Relaxed structures from a DFT study of these cases:
- an O vacancy with added 2 H near the interface of amorphous ZrO2 on amorphous SiO2
- an O vacancy near the interface of amorphous ZrO2 on amorphous SiO2

They can include metastable forms and reference structures, such as a clean host or a free molecule. Learned potentials proposed many of the starting structures, and made any amorphous part.

A periodic cell (H2O149Si35Zr40, charge +1, net moment 1 μB), relaxed in r2SCAN:
226
Lattice="11 0 0 0 11 0 0 0 24.5741" pbc="T T T"
O 7.018 3.649 0.113
Zr 8.059 7.344 0.106
Si 8.021 2.348 0.186
Zr 3.243 10.71 0.259
O 0.752 8.594 0.478
O 1.194 3.255 0.561
O 7.072 1.2 0.911
Zr 4.347 7.559 0.923
O 9.328 2.785 1.082
Zr 10.625 4.658 1.149
O 1.531 0.23 1.331
O 8.737 5.727 1.323
O 6.265 8.004 1.303
Zr 10.755 10.215 1.253
O 9.04 8.653 1.47
Zr 7.294 10.043 1.531
O 3.935 0.815 1.895
O 3.336 9.195 1.95
O 9.104 0.134 2.054
Zr 2.229 2.119 2.091
O 4.181 3.277 2.411
O 0.581 5.957 2.37
O 3.432 6.657 2.502
Zr 5.683 1.896 2.651
O 5.836 10.77 2.929
O 7.407 2.933 2.961
Zr 7.814 4.93 2.99
O 0.233 9.11 3.021
O 0.282 1.691 3.08
Zr 9.312 1.908 3.153
O 9.804 4.163 3.249
Zr 1.702 7.661 3.286
O 1.797 3.684 3.421
O 7.634 9.218 3.416
O 5.871 5.411 3.505
Zr 3.831 4.917 3.595
Zr 9.411 8.293 3.61
Zr 3.676 10.444 3.559
O 2.609 1.083 4.019
O 8.264 6.606 4.098
Zr 0.34 5.083 4.411
O 8.267 0.613 4.487
O 10.951 7.144 4.643
O 2.742 8.787 4.587
O 5.472 1.687 4.651
O 2.233 6.024 4.682
Zr 6.681 10.205 4.888
Zr 1.155 2.075 5.072
O 9.988 2.387 5.284
O 4.681 10.239 5.263
O 3.915 3.908 5.375
O 7.503 4.378 5.372
O 6.168 8.265 5.427
Zr 6.594 6.296 5.458
O 9.305 8.983 5.578
O 0.318 0.222 5.746
O 4.588 6.305 5.801
O 1.276 3.941 5.891
O 10.089 5.303 6.11
Zr 9.265 0.384 6.223
Zr 4.186 8.404 6.246
Zr 4.516 2.208 6.339
Zr 8.895 3.657 6.538
O 2.476 1.664 6.719
Zr 2.842 5.239 6.676
Zr 9.878 7.276 6.65
O 7.361 10.612 6.804
O 7.87 6.663 7.102
O 0.62 8.156 7.336
O 2.933 9.81 7.299
Zr 1.016 10.158 7.265
O 8.468 1.822 7.397
O 4.885 0.582 7.564
O 6.001 2.841 7.696
O 3.22 7.06 7.692
O 3.501 3.77 8.048
O 5.156 8.754 7.99
O 9.99 10.384 7.955
O 1.251 5.545 8.055
O 0.111 2.929 8.199
Zr 6.768 0.875 8.291
O 8.939 4.347 8.442
Zr 1.952 2.322 8.62
H 7.018 8.407 8.725
O 5.692 5.742 8.848
O 9.837 6.722 8.917
O 1.259 0.338 8.962
Zr 7.814 5.916 9.134
Zr 1.654 7.391 9.097
Zr 3.895 10.527 9.054
Zr 10.861 4.657 9.193
Zr 5.266 3.799 9.414
Zr 4.772 7.496 9.479
O 7.074 7.966 9.596
O 3.545 1.535 9.68
O 3.095 8.759 9.726
O 5.881 10.483 9.69
O 8.212 0.493 9.777
Zr 10.227 10.684 9.896
O 0.388 8.89 9.977
O 7.188 4.242 10.241
O 3.252 6.278 10.242
O 6.047 2.064 10.354
O 1.343 3.538 10.472
O 0.745 6.083 10.576
Zr 8.068 2.397 10.922
O 10.158 1.423 11.042
Zr 10.193 7.503 11.036
O 9.089 9.308 10.976
O 4.031 3.824 11.144
Zr 7.111 9.724 11.107
O 9.705 3.965 11.191
O 5.177 8.446 11.356
O 3.876 10.724 11.477
Zr 4.208 1.792 11.661
H 9.289 4.703 11.679
Zr 2.481 5.17 11.657
Zr 0.268 2.708 12.11
O 7.34 0.338 12.245
Si 4.235 9.388 12.313
O 2.301 1.964 12.495
O 0.38 7.445 12.667
O 7.796 2.696 12.83
O 7.32 8.354 13.012
O 3.007 8.699 13.104
O 3.365 5.957 13.247
Si 8.484 7.126 13.233
O 5.368 1.751 13.26
O 0.863 4.361 13.266
Si 6.94 1.423 13.403
O 5.31 9.827 13.487
O 0.262 1.732 13.856
Si 1.83 1.407 13.995
O 7.697 5.961 14.119
O 2.136 10.864 14.08
Si 0.054 7.543 14.244
Si 6.233 8.7 14.219
O 5.369 7.37 14.448
O 9.468 7.84 14.378
Si 4.306 6.126 14.545
Si 2.361 9.333 14.464
O 9.582 4.262 14.574
O 5.01 4.677 14.747
O 7.426 0.934 14.839
Si 0.167 4.627 14.756
O 0.958 8.706 14.893
O 0.418 6.186 15.044
O 2.704 2.2 15.065
Si 8.277 4.964 15.264
O 7.065 9.376 15.431
O 3.379 9.251 15.711
O 7.165 3.918 15.842
O 3.552 6.422 15.962
Si 7.667 10.812 15.963
O 0.63 3.824 16.072
Si 5.556 3.945 16.092
O 4.948 2.457 16.331
O 9.22 10.858 16.429
Si 3.411 1.995 16.513
O 8.807 5.806 16.543
O 3.212 0.487 17.008
O 0.34 1.349 17.051
Si 3.393 9.909 17.189
O 6.833 0.215 17.276
Si 0.913 2.867 17.346
O 4.995 4.769 17.385
Si 4.295 6.241 17.401
O 2.522 2.872 17.545
Si 10.028 0.578 17.648
O 5.569 7.218 17.615
O 4.801 9.698 17.886
Si 8.925 5.749 18.146
O 2.365 9.144 18.172
Si 6.171 10.3 18.411
O 9.174 1.714 18.452
O 10.284 6.468 18.629
O 3.231 6.608 18.559
O 0.222 3.345 18.732
O 8.779 4.24 18.677
O 7.065 9.007 18.793
O 10.365 10.474 18.782
O 7.753 6.516 18.886
Si 6.513 7.487 18.902
Si 9.696 3.05 19.218
Si 2.607 7.95 19.257
O 5.94 0.195 19.718
O 1.211 7.587 19.901
Si 10.68 7.171 20.027
O 5.789 7.16 20.307
Si 9.864 10.128 20.289
O 9.844 8.517 20.404
O 3.563 8.445 20.489
O 8.4 10.719 20.644
O 9.594 2.931 20.841
Si 6.991 0.464 20.903
O 7.168 2.055 21.014
O 10.484 6.102 21.243
Si 4.638 7.578 21.349
O 10.896 10.837 21.331
Si 8.306 2.859 21.825
O 3.876 6.277 21.945
O 7.737 4.316 22.232
O 6.307 10.94 22.264
O 5.371 8.466 22.517
O 1.038 7.481 22.721
Si 0.391 0.283 22.793
O 0.953 1.823 22.8
Si 10.681 6.537 22.795
O 5.153 4.201 22.916
O 2.558 4.067 22.971
Si 3.821 5.117 23.094
O 1.686 10.238 23.149
O 8.549 2.063 23.238
O 9.425 7.403 23.291
Si 6.101 9.713 23.259
Si 6.638 4.601 23.4
Si 1.933 2.763 23.713
Si 1.586 8.617 23.691
O 6.702 6.134 23.845
O 10.839 5.333 23.875
O 7.493 9.333 24.012
O 10.375 10.966 23.985
O 3.163 8.577 24.065
O 3.05 1.749 24.328
O 3.857 5.877 24.519
O 5.221 10.209 24.547

A periodic cell (H2O149Si35Zr40, charge +1, net moment 1 μB), relaxed in r2SCAN:
226
Lattice="11 0 0 0 11 0 0 0 24.5741" pbc="T T T"
O 7.026 3.639 0.13
Zr 8.049 7.343 0.097
Si 8.035 2.34 0.185
Zr 3.23 10.704 0.262
O 0.744 8.59 0.472
O 1.195 3.256 0.57
O 7.076 1.19 0.897
Zr 4.336 7.55 0.918
O 9.339 2.777 1.082
Zr 10.627 4.664 1.151
O 8.737 5.724 1.313
O 6.252 8.006 1.289
Zr 10.749 10.204 1.257
O 1.521 0.23 1.357
O 9.036 8.646 1.463
Zr 7.296 10.04 1.524
O 3.92 0.815 1.901
O 3.341 9.194 1.95
O 9.104 0.135 2.054
Zr 2.221 2.124 2.107
O 4.171 3.281 2.418
O 0.558 5.964 2.39
O 3.426 6.643 2.506
Zr 5.682 1.891 2.596
O 7.407 2.922 2.947
O 5.841 10.756 2.908
Zr 7.813 4.917 2.972
O 0.227 9.081 3.025
O 0.279 1.688 3.114
Zr 9.305 1.908 3.167
O 9.798 4.156 3.249
Zr 1.706 7.647 3.301
O 1.776 3.688 3.431
O 7.636 9.205 3.407
O 5.875 5.389 3.498
Zr 3.834 4.917 3.624
Zr 9.403 8.277 3.613
Zr 3.687 10.445 3.56
O 2.647 1.109 4.071
O 8.26 6.585 4.086
Zr 0.305 5.071 4.435
O 8.286 0.609 4.483
O 5.494 1.666 4.586
O 2.752 8.793 4.585
O 2.205 6.017 4.683
O 10.931 7.125 4.681
Zr 6.706 10.194 4.888
Zr 1.137 2.086 5.081
O 9.943 2.433 5.342
O 4.7 10.253 5.263
O 3.874 3.869 5.396
O 7.513 4.363 5.372
Zr 6.586 6.273 5.446
O 6.183 8.252 5.434
O 9.28 8.972 5.577
O 0.285 0.236 5.7
O 4.567 6.286 5.724
O 1.251 3.947 5.901
Zr 9.247 0.44 6.25
Zr 4.468 2.099 6.23
O 10.088 5.283 6.21
Zr 4.21 8.4 6.258
Zr 8.849 3.7 6.624
Zr 2.814 5.25 6.665
Zr 9.906 7.305 6.652
O 2.408 1.643 6.753
O 7.37 10.653 6.785
O 7.886 6.605 7.081
Zr 1.056 10.218 7.223
O 0.63 8.223 7.322
O 2.953 9.796 7.289
O 8.44 1.861 7.458
O 5.891 2.849 7.54
O 4.856 0.56 7.561
O 3.222 7.064 7.638
O 1.231 5.598 8.04
O 5.171 8.751 8.001
O 10.058 10.468 7.952
O 3.401 3.805 8.099
O 0.098 2.991 8.238
Zr 6.717 0.901 8.306
Zr 1.923 2.328 8.675
O 8.783 4.215 8.717
O 5.718 5.671 8.694
O 9.836 6.76 8.847
O 1.395 0.323 8.974
Zr 7.812 6.1 9.12
Zr 1.697 7.435 9.07
Zr 3.874 10.532 9.066
Zr 10.851 4.731 9.217
Zr 5.145 3.816 9.27
Zr 4.87 7.497 9.492
O 3.66 1.629 9.684
O 3.144 8.747 9.722
O 5.861 10.543 9.716
O 8.27 0.542 9.793
O 6.981 7.715 9.931
Zr 10.258 10.681 9.901
O 6.319 2.253 10.03
O 0.44 8.911 9.976
O 3.329 6.254 10.197
O 1.385 3.591 10.498
Zr 8.306 2.544 10.562
O 7.111 4.575 10.636
O 0.804 6.14 10.555
O 10.343 1.518 10.856
O 9.117 9.287 10.913
Zr 7.092 9.569 11.023
O 4.094 3.842 11.14
Zr 10.238 7.526 11.064
O 9.81 4.067 11.23
O 5.096 8.503 11.394
H 6.846 4.814 11.534
O 3.8 10.77 11.51
Zr 2.535 5.203 11.631
Zr 4.163 1.823 11.684
H 9.375 4.816 11.69
Zr 0.272 2.759 12.144
Si 4.159 9.426 12.352
O 7.242 10.949 12.38
O 2.313 2.001 12.545
O 8.05 2.394 12.488
O 0.357 7.422 12.708
O 7.237 8.27 12.993
O 5.55 1.828 13.065
O 2.896 8.719 13.091
Si 7.076 1.3 13.228
O 3.408 5.976 13.239
Si 8.439 7.095 13.208
O 0.894 4.382 13.315
O 5.157 9.801 13.602
O 0.246 1.735 13.857
Si 1.812 1.422 14.033
O 7.686 5.871 14.06
O 2.124 10.885 14.123
Si 6.197 8.713 14.211
Si 10.993 7.546 14.277
O 9.399 7.803 14.377
O 5.387 7.356 14.527
Si 2.287 9.336 14.475
O 9.597 4.243 14.601
Si 4.316 6.123 14.565
O 7.498 1.021 14.756
Si 0.178 4.644 14.792
O 5.009 4.661 14.751
O 0.857 8.755 14.893
O 2.688 2.221 15.096
O 0.387 6.208 15.093
Si 8.273 4.942 15.261
O 7.091 9.436 15.353
O 3.282 9.203 15.732
O 7.168 3.893 15.842
Si 7.681 10.877 15.879
O 3.54 6.385 15.979
O 0.647 3.849 16.111
Si 5.559 3.926 16.095
O 4.94 2.443 16.337
O 9.223 10.895 16.4
Si 3.405 1.989 16.538
O 8.767 5.821 16.531
O 3.195 0.474 17.004
O 0.339 1.368 17.054
O 6.822 0.256 17.189
Si 3.376 9.895 17.188
Si 0.919 2.876 17.374
O 5.011 4.755 17.392
Si 4.305 6.227 17.409
Si 10.021 0.592 17.633
O 2.527 2.862 17.583
O 5.576 7.208 17.608
O 4.819 9.695 17.817
Si 8.913 5.758 18.134
O 2.381 9.152 18.221
Si 6.189 10.32 18.324
O 9.164 1.721 18.445
O 10.282 6.464 18.611
O 3.256 6.605 18.579
O 8.772 4.246 18.659
O 7.093 9.029 18.705
O 0.217 3.347 18.756
O 10.361 10.483 18.764
O 7.759 6.532 18.895
Si 6.528 7.518 18.878
Si 9.682 3.056 19.214
Si 2.617 7.938 19.281
O 5.962 0.202 19.644
O 1.217 7.548 19.899
Si 10.679 7.16 20.014
O 5.813 7.237 20.299
Si 9.866 10.128 20.271
O 9.857 8.517 20.383
O 3.55 8.434 20.529
O 8.399 10.709 20.625
O 9.569 2.932 20.835
Si 6.982 0.442 20.861
O 7.149 2.032 21.018
O 10.47 6.098 21.236
O 10.887 10.837 21.327
Si 4.65 7.57 21.357
Si 8.285 2.845 21.821
O 3.914 6.238 21.92
O 7.713 4.299 22.235
O 6.276 10.887 22.199
O 5.36 8.425 22.562
O 1.029 7.48 22.713
Si 0.38 0.28 22.792
O 0.938 1.821 22.808
Si 10.672 6.534 22.787
O 2.549 4.057 22.967
O 5.142 4.168 22.953
Si 3.818 5.101 23.09
O 1.677 10.237 23.148
O 8.548 2.055 23.235
Si 6.087 9.705 23.25
O 9.413 7.396 23.282
Si 6.629 4.584 23.415
Si 1.925 2.757 23.717
Si 1.576 8.615 23.685
O 10.839 5.335 23.875
O 6.694 6.115 23.857
O 7.483 9.339 24.007
O 10.369 10.957 23.988
O 3.151 8.576 24.068
O 3.038 1.741 24.332
O 3.834 5.881 24.504
O 5.207 10.236 24.522

A periodic cell (H2O149Si35Zr40), relaxed in r2SCAN:
226
Lattice="11 0 0 0 11 0 0 0 24.5741" pbc="T T T"
O 7.033 3.669 0.098
Zr 8.049 7.367 0.11
Si 8.023 2.358 0.179
Zr 3.251 10.724 0.254
O 1.2 3.272 0.55
O 0.75 8.616 0.475
O 7.065 1.215 0.889
Zr 4.33 7.559 0.938
O 9.334 2.793 1.063
Zr 10.617 4.667 1.145
O 1.534 0.249 1.31
O 8.732 5.746 1.3
O 6.248 8.018 1.28
Zr 10.757 10.243 1.262
O 9.028 8.677 1.465
Zr 7.29 10.078 1.532
O 3.935 0.84 1.88
O 3.367 9.229 1.926
O 9.095 0.154 2.035
Zr 2.226 2.136 2.091
O 4.153 3.301 2.438
O 0.583 5.951 2.353
O 3.4 6.68 2.514
Zr 5.666 1.925 2.66
O 7.399 2.948 2.923
O 5.833 10.802 2.927
O 0.271 1.701 3.042
Zr 7.796 4.946 2.968
O 0.222 9.128 3.015
Zr 9.308 1.936 3.15
O 9.787 4.183 3.218
Zr 1.66 7.659 3.307
O 1.762 3.679 3.447
O 7.605 9.239 3.407
O 5.85 5.423 3.451
Zr 3.686 10.463 3.548
Zr 3.823 4.953 3.64
Zr 9.384 8.318 3.604
O 2.604 1.091 3.993
O 8.231 6.634 4.052
Zr 0.307 5.081 4.417
O 8.26 0.638 4.455
O 5.465 1.714 4.648
O 10.921 7.147 4.603
O 2.726 8.814 4.575
O 2.186 6.029 4.69
Zr 6.69 10.228 4.914
Zr 1.159 2.104 5.055
O 9.983 2.455 5.266
O 7.492 4.399 5.294
O 4.687 10.26 5.255
O 3.88 3.902 5.391
Zr 6.566 6.308 5.425
O 6.16 8.283 5.435
O 9.283 9.018 5.546
O 0.297 0.248 5.614
O 4.539 6.314 5.691
O 1.24 3.96 5.918
O 10.073 5.321 6.115
Zr 9.264 0.433 6.199
Zr 4.188 8.408 6.232
Zr 4.515 2.204 6.354
Zr 8.84 3.709 6.538
Zr 9.837 7.293 6.649
O 2.464 1.667 6.687
Zr 2.789 5.228 6.698
O 7.367 10.663 6.815
O 7.84 6.648 7.015
Zr 1.032 10.129 7.082
O 2.964 9.838 7.21
O 8.418 1.873 7.306
O 0.661 8.145 7.255
O 4.928 0.612 7.606
O 6.012 2.889 7.654
O 3.193 7.057 7.65
O 10.054 10.427 7.845
O 3.464 3.729 8.038
O 5.107 8.788 8.016
O 1.244 5.494 8.136
O 0.067 2.855 8.279
Zr 6.816 0.946 8.36
O 8.851 4.32 8.495
Zr 1.917 2.286 8.628
O 5.612 5.762 8.618
O 1.347 0.231 8.805
O 9.803 6.865 8.752
Zr 3.857 10.485 8.99
Zr 7.788 6.051 9.094
Zr 1.605 7.367 9.058
Zr 5.209 3.871 9.345
Zr 10.765 4.601 9.305
Zr 4.767 7.438 9.427
O 3.502 1.465 9.693
O 3.035 8.734 9.673
O 8.489 0.966 9.788
O 5.92 10.508 9.772
Zr 10.379 10.695 9.82
O 6.972 7.763 9.927
O 0.295 8.832 9.942
O 6.051 2.134 10.205
O 3.218 6.233 10.222
O 6.994 4.483 10.294
O 1.45 3.543 10.469
Zr 8.051 2.784 10.737
O 0.667 6.11 10.659
Zr 10.057 7.363 10.895
O 9.886 3.603 11
O 4.087 3.801 11.143
Zr 6.816 9.391 11.133
O 9.055 9.384 11.1
O 0.06 0.875 11.2
O 4.938 8.348 11.421
O 3.798 10.681 11.545
Zr 4.247 1.746 11.609
Zr 2.523 5.061 11.641
H 9.025 9.903 11.933
Zr 0.301 2.614 12.056
Si 4.08 9.348 12.387
O 7.453 10.826 12.407
H 1.257 8.062 12.549
O 2.445 2.021 12.595
O 8.015 2.36 12.643
O 0.346 7.748 12.715
O 7.199 8.137 13.029
O 5.555 1.569 13.065
O 0.943 4.369 13.226
Si 8.448 6.988 13.183
O 2.799 8.715 13.187
Si 7.109 1.155 13.252
O 3.386 5.923 13.259
O 5.184 9.671 13.563
O 0.334 1.862 13.947
Si 1.887 1.491 14.055
O 7.718 5.822 14.11
O 2.091 10.92 14.213
Si 10.963 7.599 14.344
Si 6.192 8.591 14.26
O 9.381 7.806 14.355
O 9.633 4.177 14.597
Si 4.281 6.032 14.589
O 5.356 7.267 14.594
Si 2.261 9.395 14.596
Si 0.216 4.587 14.692
O 7.48 0.903 14.8
O 4.993 4.583 14.803
O 0.392 6.185 14.944
O 0.852 8.751 15.03
O 2.79 2.221 15.15
Si 8.322 4.871 15.272
O 7.073 9.335 15.399
O 3.314 9.233 15.794
O 7.194 3.862 15.889
Si 7.678 10.78 15.92
O 3.497 6.319 16
O 0.722 3.893 16.066
Si 5.588 3.899 16.154
O 9.225 10.827 16.435
O 4.982 2.424 16.474
O 8.854 5.752 16.531
Si 3.431 1.993 16.612
O 0.322 1.397 17.022
O 3.182 0.484 17.097
O 6.821 0.188 17.219
Si 0.918 2.906 17.332
Si 3.37 9.909 17.267
O 5.048 4.771 17.43
Si 4.283 6.212 17.423
Si 10.028 0.598 17.626
O 2.517 2.875 17.619
O 5.518 7.244 17.614
O 4.79 9.702 17.931
Si 8.916 5.738 18.137
O 2.347 9.13 18.24
O 9.159 1.725 18.428
Si 6.181 10.31 18.39
O 10.265 6.468 18.634
O 3.228 6.579 18.593
O 0.19 3.384 18.7
O 8.74 4.248 18.713
O 7.726 6.526 18.818
O 7.067 9.013 18.777
O 10.401 10.515 18.772
Si 6.493 7.5 18.881
Si 9.68 3.056 19.208
Si 2.605 7.916 19.298
O 5.974 0.234 19.678
O 1.21 7.532 19.928
Si 10.665 7.169 20.032
O 5.798 7.172 20.3
Si 9.889 10.152 20.271
O 9.859 8.54 20.373
O 3.56 8.432 20.517
O 8.423 10.742 20.614
O 9.606 2.921 20.831
Si 7.012 0.48 20.878
O 7.178 2.071 21.002
O 10.443 6.118 21.253
O 10.914 10.848 21.324
Si 4.656 7.577 21.362
Si 8.317 2.868 21.819
O 3.899 6.272 21.949
O 7.75 4.327 22.214
O 6.32 10.936 22.221
O 5.387 8.474 22.515
O 1.028 7.494 22.72
Si 0.401 0.292 22.793
O 0.956 1.833 22.793
Si 10.665 6.557 22.803
O 5.166 4.2 22.91
O 2.566 4.073 22.957
Si 3.834 5.114 23.1
O 1.695 10.245 23.139
O 8.551 2.071 23.228
Si 6.111 9.732 23.247
O 9.419 7.436 23.294
Si 6.652 4.616 23.385
Si 1.939 2.772 23.707
Si 1.585 8.627 23.692
O 6.711 6.15 23.812
O 10.829 5.344 23.864
O 7.496 9.36 24.008
O 10.379 10.973 23.975
O 3.163 8.572 24.059
O 3.06 1.762 24.306
O 3.865 5.869 24.524
O 5.222 10.254 24.51

A periodic cell (H2O149Si35Zr40), relaxed in r2SCAN:
226
Lattice="11 0 0 0 11 0 0 0 24.5741" pbc="T T T"
O 7.015 3.672 0.079
Zr 8.054 7.361 0.09
Si 8.002 2.359 0.164
Zr 3.244 10.726 0.246
O 0.728 8.622 0.441
O 1.194 3.26 0.537
O 7.05 1.218 0.89
Zr 4.33 7.569 0.936
O 9.321 2.795 1.039
Zr 10.623 4.672 1.131
Zr 10.753 10.245 1.234
O 1.534 0.249 1.283
O 8.736 5.743 1.281
O 6.253 7.999 1.278
O 9.029 8.68 1.446
Zr 7.284 10.071 1.519
O 3.941 0.832 1.868
O 3.337 9.218 1.947
O 9.092 0.154 2.014
Zr 2.233 2.131 2.07
O 0.596 5.959 2.334
O 4.165 3.296 2.414
O 3.416 6.68 2.513
Zr 5.674 1.925 2.664
O 7.403 2.954 2.917
O 5.832 10.805 2.933
O 0.285 1.708 3.014
Zr 7.801 4.953 2.956
O 0.238 9.143 2.989
Zr 9.319 1.935 3.118
O 9.796 4.187 3.2
Zr 1.694 7.69 3.306
O 1.788 3.686 3.424
O 7.607 9.242 3.388
O 5.849 5.432 3.459
Zr 3.818 4.935 3.618
Zr 9.398 8.331 3.577
Zr 3.702 10.465 3.556
O 2.613 1.091 3.974
O 8.242 6.648 4.021
O 8.27 0.648 4.434
Zr 0.328 5.102 4.384
O 10.951 7.175 4.578
O 2.753 8.819 4.601
O 5.468 1.736 4.659
O 2.212 6.039 4.681
Zr 6.71 10.241 4.904
Zr 1.181 2.113 5.039
O 10.017 2.434 5.222
O 7.505 4.419 5.281
O 4.706 10.28 5.27
O 3.899 3.924 5.386
Zr 6.571 6.329 5.4
O 6.172 8.304 5.439
O 9.284 9.051 5.509
O 0.345 0.25 5.614
O 4.569 6.345 5.767
O 1.249 3.966 5.891
O 10.072 5.346 6.044
Zr 9.303 0.41 6.169
Zr 4.221 8.444 6.272
Zr 4.54 2.237 6.379
Zr 8.889 3.696 6.467
Zr 9.875 7.319 6.616
O 2.491 1.688 6.685
Zr 2.783 5.254 6.694
O 7.385 10.672 6.806
O 7.85 6.696 6.998
Zr 1.086 10.183 7.116
O 0.697 8.197 7.212
O 8.459 1.87 7.268
O 3.024 9.88 7.264
O 4.972 0.641 7.644
O 6.043 2.92 7.685
O 3.195 7.077 7.696
O 10.065 10.428 7.824
O 3.504 3.773 8.034
O 1.234 5.502 8.088
O 5.159 8.76 8.085
Zr 6.886 0.964 8.341
O 0.067 2.859 8.26
O 8.879 4.356 8.378
Zr 1.909 2.34 8.615
O 9.884 6.882 8.672
O 1.298 0.296 8.83
O 5.684 5.842 8.778
Zr 7.881 5.996 9.002
Zr 1.502 7.377 9.05
Zr 3.949 10.508 9.05
Zr 10.738 4.629 9.334
Zr 5.235 3.886 9.377
Zr 4.588 7.424 9.435
O 3.488 1.486 9.685
O 2.965 8.789 9.672
O 6.098 10.467 9.736
O 8.49 0.981 9.808
Zr 10.387 10.744 9.813
O 0.211 8.851 9.928
O 3.121 6.258 10.225
O 6.007 2.133 10.27
O 7.079 4.435 10.258
O 7.582 7.664 10.36
O 1.424 3.558 10.486
O 0.642 6.094 10.578
Zr 7.982 2.728 10.882
O 9.829 3.521 10.979
Zr 10.035 7.408 10.974
O 4.047 3.86 11.132
H 7.721 7.102 11.205
O 0.02 0.85 11.273
O 5.065 8.373 11.316
O 9.129 9.54 11.299
Zr 6.937 9.591 11.277
O 3.936 10.694 11.431
Zr 4.188 1.822 11.617
Zr 2.416 5.124 11.679
Zr 0.281 2.619 12.056
H 9.351 10.02 12.112
Si 4.135 9.342 12.283
O 7.363 0.103 12.422
O 2.391 2.014 12.572
O 0.2 7.461 12.633
O 7.824 2.581 12.831
O 7.209 8.238 13.127
O 2.875 8.709 13.055
O 5.385 1.675 13.185
O 0.905 4.362 13.235
O 3.364 5.915 13.278
Si 8.396 7.026 13.298
Si 6.947 1.339 13.395
O 5.228 9.718 13.464
O 0.295 1.847 13.943
Si 1.842 1.457 14.033
O 2.079 10.891 14.103
O 7.643 5.845 14.176
Si 10.968 7.516 14.22
Si 6.133 8.648 14.305
O 9.377 7.767 14.423
Si 2.255 9.348 14.432
O 9.596 4.197 14.594
Si 4.254 6.045 14.607
O 5.294 7.318 14.589
Si 0.187 4.588 14.714
O 4.993 4.609 14.819
O 7.339 0.961 14.902
O 0.853 8.71 14.85
O 0.392 6.165 14.995
O 2.749 2.192 15.121
Si 8.289 4.865 15.297
O 6.97 9.399 15.47
O 3.293 9.217 15.665
O 7.17 3.842 15.91
O 3.482 6.309 16.027
Si 7.629 10.822 15.988
O 0.68 3.852 16.072
Si 5.561 3.881 16.158
O 4.954 2.395 16.432
O 9.205 10.859 16.393
Si 3.404 1.956 16.574
O 8.832 5.732 16.554
O 3.144 0.443 17.036
O 0.32 1.363 17.032
Si 3.367 9.864 17.146
Si 0.909 2.874 17.336
O 6.886 0.206 17.359
O 5.008 4.72 17.449
Si 4.243 6.158 17.456
Si 10.006 0.588 17.614
O 2.512 2.841 17.598
O 5.471 7.192 17.68
O 4.818 9.7 17.762
O 2.389 9.064 18.147
Si 8.92 5.735 18.154
O 9.155 1.727 18.417
Si 6.135 10.278 18.422
O 3.17 6.505 18.618
O 10.268 6.481 18.631
O 0.202 3.353 18.716
O 8.759 4.249 18.742
O 7.728 6.517 18.837
O 6.99 8.974 18.848
O 10.335 10.484 18.756
Si 6.465 7.447 18.93
Si 9.685 3.04 19.215
Si 2.599 7.897 19.261
O 5.861 0.161 19.732
O 1.19 7.618 19.917
Si 10.659 7.19 20.026
Si 9.834 10.145 20.265
O 5.797 7.079 20.353
O 9.815 8.534 20.387
O 3.59 8.419 20.452
O 8.361 10.727 20.602
O 9.588 2.88 20.834
Si 6.948 0.463 20.883
O 7.137 2.054 20.971
O 10.464 6.119 21.237
O 10.865 10.857 21.304
Si 4.637 7.564 21.358
Si 8.281 2.841 21.797
O 3.839 6.296 21.967
O 7.728 4.307 22.187
O 6.293 10.959 22.264
O 5.361 8.488 22.498
O 1.042 7.486 22.704
Si 0.387 0.294 22.764
O 0.955 1.832 22.768
Si 10.679 6.552 22.788
O 5.149 4.22 22.889
O 2.554 4.077 22.959
Si 3.815 5.124 23.103
O 1.682 10.244 23.103
O 8.506 2.049 23.211
O 9.432 7.428 23.284
Si 6.095 9.724 23.253
Si 6.641 4.618 23.361
Si 1.931 2.767 23.692
Si 1.579 8.634 23.669
O 10.841 5.339 23.849
O 6.719 6.154 23.781
O 7.49 9.347 23.993
O 10.372 10.987 23.956
O 3.152 8.588 24.061
O 3.058 1.758 24.289
O 3.866 5.873 24.531
O 5.223 10.213 24.545
